First-principles data

Formula  Symmetry  Case  Functional  Remark  Result
Rh2Ni5Al7  P2/m  neutral Rh_{Al} (site 4 of 4), 28-atom simulation cell  DFT-r2SCAN  -  average outward movement of the atoms coordinating the defect site 0.066 Å; greatest distance moved by any host atom 0.080 Å
HfRh3B  Pm-3m  neutral V_{Hf}, 35-atom simulation cell  DFT-r2SCAN  -  average outward movement of the atoms coordinating the defect site 0.094 Å; greatest distance moved by any host atom 0.109 Å
ScGaO3  P63/mmc  neutral Sc_{Ga}, 30-atom simulation cell  DFT-PBEsol  -  average outward movement of the atoms coordinating the defect site 0.082 Å; greatest distance moved by any host atom 0.148 Å
RbAgF2  R-3m  neutral Rb-on-Ag antisite, 28-atom cell  DFT-r2SCAN  -  average outward movement of the atoms coordinating the defect site 0.492 Å; greatest distance moved by any host atom 0.492 Å
HfPd14Ag  P4/mmm  neutral V_{Pd} (site 3 of 5), 32-atom simulation cell  DFT-r2SCAN  -  average outward movement of the atoms coordinating the defect site -0.032 Å; greatest distance moved by any host atom 0.043 Å
Y3CuGa2Al3  P31m  neutral Y_{Al}, 27-atom simulation cell  DFT-r2SCAN  -  average outward movement of the atoms coordinating the defect site 0.104 Å; greatest distance moved by any host atom 0.140 Å
CrZr2TaC4  Cmmm  neutral V_{Cr}, 32-atom simulation cell  DFT-r2SCAN  -  average outward movement of the atoms coordinating the defect site 0.142 Å; greatest distance moved by any host atom 0.342 Å
MgTiCu4  P4/mmm  neutral V_{Ti}, 24-atom simulation cell  DFT-r2SCAN  -  average outward movement of the atoms coordinating the defect site -0.145 Å; greatest distance moved by any host atom 0.212 Å
TaW3S2Se6  Pm  neutral Se-on-W antisite (site 2 of 3), 24-atom cell  r²SCAN+rVV10  -  average outward movement of the atoms coordinating the defect site 0.119 Å; greatest distance moved by any host atom 0.202 Å
Mg2IrCu3  R-3m  neutral Ir-on-Cu antisite, 24-atom cell  DFT-r2SCAN  -  average outward movement of the atoms coordinating the defect site 0.035 Å; greatest distance moved by any host atom 0.063 Å
YSc4AlN6  C2/m  neutral Al_{Sc} (site 2 of 2), 36-atom simulation cell  DFT-r2SCAN  -  average outward movement of the atoms coordinating the defect site -0.064 Å
Au2Ag  Pnma  neutral Au_{Ag}, 24-atom simulation cell  DFT-r2SCAN  -  average outward movement of the atoms coordinating the defect site 0.005 Å; greatest distance moved by any host atom 0.012 Å
Ga4Al2BP7  R3m  neutral B_{P} (site 1 of 7), 56-atom simulation cell  DFT-r2SCAN  doubtful: the result may have an error that comes from the set-up or the analysis  average outward movement of the atoms coordinating the defect site -0.155 Å
Hf2NbTe2  I4/mmm  neutral Hf-on-Te antisite, 25-atom cell  r²SCAN+D3(BJ)  -  average outward movement of the atoms coordinating the defect site 0.051 Å; greatest distance moved by any host atom 0.207 Å
Zr6GeSb2  P31m  neutral V_{Sb}, 27-atom simulation cell  DFT-r2SCAN  -  average outward movement of the atoms coordinating the defect site -0.031 Å; greatest distance moved by any host atom 0.229 Å
Au8AgIn2  Immm  neutral V_{Au} (12-fold site), 33-atom simulation cell  DFT-r2SCAN  -  average outward movement of the atoms coordinating the defect site -0.062 Å; greatest distance moved by any host atom 0.160 Å
InGa6Sb7  R3m  neutral In-on-Sb antisite (site 3 of 7), 42-atom cell  DFT-r2SCAN  -  average outward movement of the atoms coordinating the defect site -0.040 Å; greatest distance moved by any host atom 0.069 Å
Ti3Ta2NbRu6  P4mm  neutral Nb-on-Ti antisite (site 1 of 3), 24-atom cell  DFT-r2SCAN  -  average outward movement of the atoms coordinating the defect site 0.029 Å; greatest distance moved by any host atom 0.035 Å
Sn2Pt2S5Se3  Pm  neutral V_{Se} (site 2 of 3), 24-atom simulation cell  r²SCAN+D3(BJ)  -  average outward movement of the atoms coordinating the defect site 0.063 Å; greatest distance moved by any host atom 0.147 Å
V11Ir  C2/m  neutral v_{V} (site 4 of 5), 24-atom simulation cell  DFT-r2SCAN  -  average outward movement of the atoms coordinating the defect site -0.109 Å; greatest distance moved by any host atom 0.120 Å
Y3PdAl5  P31m  neutral V_{Al} (6-fold site), 27-atom simulation cell  DFT-r2SCAN  -  average outward movement of the atoms coordinating the defect site 0.039 Å; greatest distance moved by any host atom 0.145 Å
double perovskite CrMn2SbO6  -  neutral V_{O} (site 2 of 3), 40-atom simulation cell  DFT-r2SCAN  not the ground state  average outward movement of the atoms coordinating the defect site -0.014 Å; greatest distance moved by any host atom 0.262 Å
Zr3TiTe8  C2/m  neutral Te vacancy (site 3 of 4), 24-atom cell  r²SCAN+D3(BJ)  -  average outward movement of the atoms coordinating the defect site 0.318 Å; greatest distance moved by any host atom 0.414 Å
ordered Ga0.75Al0.25P  P-1  neutral V_{P} (site 1 of 4), 32-atom simulation cell  DFT-r2SCAN  -  average outward movement of the atoms coordinating the defect site -0.126 Å; greatest distance moved by any host atom 0.500 Å